{"formula": "(0 1 0)-oriented CsGeBr₂Cl surface", "sg": "Cm", "case": "16.0 Å slab", "xc": "BLYP", "valence band maximum below the vacuum level [eV]": 5.51}
{"formula": "(112̄0)-oriented Al₅PAs₃Sb surface", "sg": "R3m", "case": "8.2 Å slab", "xc": "DFT (LDA)", "valence band maximum below the vacuum level [eV]": 5.37}
{"formula": "wurtzite InN", "sg": "P63mc", "case": "(11-20) surface, 7.1 Å film", "xc": "DFT-PBE", "valence band maximum below the vacuum level [eV]": 5.32}
{"formula": "(101̄0)-oriented Ga₂InP₃ surface", "sg": "P6₃mc", "case": "10.2 Å slab", "xc": "DFT-PBEsol", "valence band maximum below the vacuum level [eV]": 5.06}
{"formula": "MoWSSe₃", "sg": "Cm", "case": "two-dimensional structure, 2-layer stack", "xc": "DFT-PBE", "remark": "doubtful", "valence band maximum below the vacuum level [eV]": 5.19}
{"formula": "α-molybdenum(IV) telluride", "case": "two-dimensional structure, 1-layer-thick film", "xc": "HSE06@PBE", "valence band maximum below the vacuum level [eV]": 4.96, "measured": "MoTe2 (P63/mmc): ionisation energy 4.9 eV ((0001) face, photoemission)"}
{"formula": "Sn₃S₂Te₂Se₂", "case": "two-dimensional structure", "xc": "PBE+D3", "remark": "doubtful", "valence band maximum below the vacuum level [eV]": 5.73}
{"formula": "(0 0 1)-oriented alpha-cristobalite silicon dioxide surface", "case": "8.6 Å slab", "xc": "DFT-PBE", "valence band maximum below the vacuum level [eV]": 7.91, "measured": "SiO2 (amorphous): ionisation energy 9.4 eV"}
{"formula": "MoSSe", "sg": "P6₃mc", "case": "two-dimensional structure, 2-layer stack", "xc": "r2SCAN+rVV10", "remark": "doubtful", "valence band maximum below the vacuum level [eV]": 4.68}
{"formula": "(112̄0)-oriented AlGa₂In₂P₅ surface", "sg": "R3m", "case": "7.9 Å slab", "xc": "DFT (r2SCAN)", "valence band maximum below the vacuum level [eV]": 5.64}
{"formula": "(1 0 0)-oriented monoclinic GaInO₃ surface", "sg": "C2/m", "case": "19.4 Å slab", "xc": "HSE06@PBE", "valence band maximum below the vacuum level [eV]": 7.97}
{"formula": "AlN", "sg": "Fm-3m", "case": "(001) surface, 10.1 Å film", "xc": "DFT-PBEsol", "valence band maximum below the vacuum level [eV]": 4.85, "measured": "AlN (P63mc): ionisation energy 9.5 eV (air-exposed epitaxial film, unchanged after sputter and anneal, synchrotron ARUPS)"}